{"formula": "orthorhombic SrPdCuAsSb", "sg": "#67", "case": "Ge-for-As substitution (GeAs), 1/6 substitution", "xc": "r2SCAN", "remark": "doubtful: it includes the strain energy of another functional's geometry", "substitution energy [eV]": 0.4}
{"formula": "Cs3RhF6", "sg": "R-3", "case": "Ba substituting for Cs (site 1 of 2), 1 in 9", "xc": "MACE-MPA-0 (machine-learned potential)", "remark": "doubtful: it relaxed to a cell whose proportions differ from the given one's by over 8%", "substitution energy [eV]": -2.4}
{"formula": "orthorhombic SiSe2", "sg": "Ibam", "case": "Mn substituting for Si, 1 in 12", "xc": "SevenNet-l3i5+D3(BJ) (machine-learned potential)", "substitution energy [eV]": 0.8}
{"formula": "BaZn5", "sg": "Cmcm", "case": "La substituting for Ba, 1 in 4", "xc": "r2SCAN", "substitution energy [eV]": -0.4}
{"formula": "orthorhombic Hf3AlN", "sg": "#63", "case": "F-for-N substitution (FN), 1/6 substitution", "xc": "HSE06", "substitution energy [eV]": 1.2}
{"formula": "wurtz-stannite MgCu2SiSe4", "case": "Co-for-Cu substitution (CoCu), 1/8 substitution", "xc": "PBEsol", "substitution energy [eV]": 1.2}
{"formula": "monoclinic SrLaIr", "sg": "#11", "case": "Pt-for-Ir substitution (PtIr), 1/8 substitution", "xc": "PBEsol", "substitution energy [eV]": -1.1}
{"formula": "MgZn3STe3", "sg": "Amm2", "case": "Br substituting for S, 1 in 4", "xc": "LDA", "remark": "doubtful: it includes the strain energy of another functional's geometry", "substitution energy [eV]": 0.7}
{"formula": "Nb4RhPt3", "sg": "P4/mmm", "case": "Zr substituting for Nb (next to 4 Nb and 8 Pt), 1 in 16", "xc": "PET-OMat-S (machine-learned potential)", "substitution energy [eV]": -0.4}
{"formula": "orthorhombic La2MnIr4As3", "sg": "#21", "case": "Sb-for-As substitution (SbAs) (4-fold site), 1/9 substitution", "xc": "PET-OMat-S (machine-learned potential)", "remark": "not the ground state", "substitution energy [eV]": 0.4}
{"formula": "PdAu3", "sg": "P63/mmc", "case": "Li substituting for Pd, 1 in 6", "xc": "r2SCAN", "remark": "doubtful", "substitution energy [eV]": -1.2}
{"formula": "tetragonal Hf5Te4", "sg": "#87", "case": "Cl-for-Te substitution (ClTe), 1/12 substitution", "xc": "r2SCAN", "substitution energy [eV]": 0.6}
{"formula": "rhombohedral Ba2LaTaO6", "sg": "#148", "case": "Se-for-O substitution (SeO), 1/18 substitution", "xc": "SevenNet-l3i5 (machine-learned potential)", "substitution energy [eV]": 3.4}
{"formula": "tetragonal BaPd4BiP2", "sg": "#123", "case": "Pb-for-Bi substitution (PbBi), 1/4 substitution", "xc": "r2SCAN+SOC", "remark": "doubtful: it includes the strain energy of another functional's geometry", "substitution energy [eV]": -0.2}
{"formula": "NiAs-type SnCu", "sg": "P63/mmc", "case": "Au substituting for Cu, 1 in 16", "xc": "r2SCAN", "substitution energy [eV]": -0.3}
{"formula": "Ga2Se2Te", "sg": "I41md", "case": "Ni substituting for Ga, 1 in 16", "xc": "PBEsol", "substitution energy [eV]": 2.0}
{"formula": "4H-SnS2", "case": "Y-for-Sn substitution (YSn), 1/8 substitution", "xc": "rev-vdW-DF2", "remark": "doubtful: it includes the strain energy of another functional's geometry", "substitution energy [eV]": -2.5}
{"formula": "tetragonal TiPd", "sg": "#123", "case": "Cu-for-Pd substitution (CuPd), 1/16 substitution", "xc": "PBEsol", "substitution energy [eV]": 1.0}
{"formula": "Pb7S2Se3Te2", "sg": "P-1", "case": "I substituting for Se (site 1 of 2), 1 in 6", "xc": "N12", "remark": "doubtful: it includes the strain energy of another functional's geometry", "substitution energy [eV]": 0.6}
{"formula": "layered perovskite Sr2RuO4", "case": "Sc-for-Ru substitution (ScRu), 1/5 substitution", "xc": "MACE-MPA-0 (machine-learned potential)", "substitution energy [eV]": -6.8}
{"formula": "zinc blende HgSe", "case": "Tl-for-Hg substitution (TlHg), 1/16 substitution", "xc": "HSE06", "remark": "doubtful: it includes the strain energy of another functional's geometry", "substitution energy [eV]": 0.4}
{"formula": "hexagonal Zr5InPb3", "sg": "#193", "case": "Cd-for-In substitution (CdIn), 1/4 substitution", "xc": "SOGGA", "substitution energy [eV]": 0.4}
{"formula": "orthorhombic ordered Cd0.25Zn0.75Se", "sg": "#38", "case": "Te-for-Se substitution (TeSe) (next to 2 Cd and 2 Zn), 1/16 substitution", "xc": "MACE-MPA-0 (machine-learned potential)", "substitution energy [eV]": 0.8}
{"formula": "TiNb6Ga", "sg": "Amm2", "case": "Mn substituting for Ti, 1 in 4", "xc": "r2SCAN+rVV10", "substitution energy [eV]": 0.9}
{"formula": "trigonal In4N2PAs", "sg": "#156", "case": "Te-for-P substitution (TeP), 1/4 substitution", "xc": "PBEsol", "substitution energy [eV]": 0.6}
{"formula": "hexagonal Ni6CuIn5", "sg": "#187", "case": "Ga-for-In substitution (GaIn) (site 2 of 4), 1/15 substitution", "xc": "r2SCAN", "substitution energy [eV]": -0.4}
{"formula": "monoclinic Hf2TiSSe5", "sg": "#8", "case": "Br-for-Se substitution (BrSe) (site 5 of 5), 1/15 substitution", "xc": "SevenNet-0 (machine-learned potential)", "remark": "doubtful: it includes the strain energy of another functional's geometry", "substitution energy [eV]": -0.4}
{"formula": "rhombohedral BaSrBiSbO6", "sg": "#146", "case": "Rb-for-Ba substitution (RbBa), 1/4 substitution", "xc": "PBEsol", "substitution energy [eV]": 3.7}
{"formula": "hexagonal ScTiNi", "sg": "#189", "case": "Mg-for-Sc substitution (MgSc), 1/9 substitution", "xc": "r2SCAN+SOC", "remark": "doubtful: it includes the strain energy of another functional's geometry", "substitution energy [eV]": 0.7}
{"formula": "orthorhombic Hf4BN2", "sg": "#63", "case": "P-for-N substitution (PN), 1/12 substitution", "xc": "BEEF-vdW", "remark": "doubtful: it includes the strain energy of another functional's geometry", "substitution energy [eV]": 2.4}
{"formula": "tetragonal Mg4Pd5Cu", "sg": "#123", "case": "Au-for-Pd substitution (AuPd) (next to 4 Cu, 4 Mg and 6 Pd), 1/20 substitution", "xc": "PBEsol", "substitution energy [eV]": 0.2}
{"formula": "rhombohedral NiTeO2", "sg": "#166", "case": "C-for-O substitution (CO), 1/16 substitution", "xc": "r2SCAN", "remark": "doubtful", "substitution energy [eV]": 4.9}